Computed values

When O3SrZr (010) in C2/c, no. 15 (d_slab = 10.0 Å) is calculated with DFT (PBEsol), the electron affinity (EA) is 1.65 eV. When a 2D slab of Mo3Se10W2 is calculated with HISS, the electron affinity (EA) is 3.76 eV. We ran mBEEF on AgScTe2 (001) in P-421m, no. 113 (d_slab = 4.6 Å) and found that its electron affinity (EA) is 4.16 eV. When the (100) surface of LiAgMoO4 in I-4 (12.6 Å film) is calculated with HSEsol, the electron affinity (EA) is 3.82 eV. We ran DFT (PBEsol) on MgSSeZn (11-20) in R3m, no. 160 (d_slab = 8.0 Å) and found that its electron affinity (EA) is 3.56 eV. We ran r²SCAN+D3(BJ)-ATM on NaO (110) in Cmce, no. 64 (d_slab = 4.3 Å) and found that its electron affinity (EA) is 0.93 eV. When CdF6Hf (001) in Fm-3m, no. 225 (d_slab = 4.2 Å) is calculated with DFT (PBEsol), the electron affinity (EA) is 4.88 eV. When AlBa2LiS4 (100) in P21/m, no. 11 (d_slab = 13.7 Å) is calculated with DFT (PBEsol), the electron affinity (EA) is 3.39 eV. We ran DFT (PBEsol) on AuCa4N2Sn (110) in Amm2, no. 38 (d_slab = 5.7 Å) and found that its electron affinity (EA) is 2.52 eV. When a sheet of AuHS in Aem2 (1 layer) is calculated with DFT-LDA, the electron affinity (EA) is 2.94 eV. When scheelite-type O4RbRe (001) (d_slab = 6.5 Å) is calculated with DFT (PBEsol), the electron affinity (EA) is 3.09 eV. When a 2D slab of Ga5InSe3Te3 in Cm, no. 8 (1-layer slab) is calculated with vdW-DF-cx (remark: doubtful), the electron affinity (EA) is 3.72 eV. When AcKSeTe (11-20) in R3m, no. 160 (d_slab = 9.3 Å) is calculated with HSE12, the electron affinity (EA) is 1.97 eV. We ran DFT (PBEsol) on rock-salt SSr (001) in Fm-3m, no. 225 (d_slab = 17.9 Å) and found that its electron affinity (EA) is 2.25 eV. We ran DFT (PBEsol) on Ga3InP3Sb (11-20) in P3m1, no. 156 (d_slab = 4.0 Å) and found that its electron affinity (EA) is 3.82 eV. When a (001) film of CaSn2Te3 (about 13 Å thick ({110} on the underlying cubic axes)) is calculated with DFT-LDA, the electron affinity (EA) is 4.79 eV.